Crystal; Symmetry; Theory; Incompressibility [GPa]; lab value
cubic Bi₁₂GeO₂₀; No. 197; RPBE; 38; bulk modulus = 63.3 GPa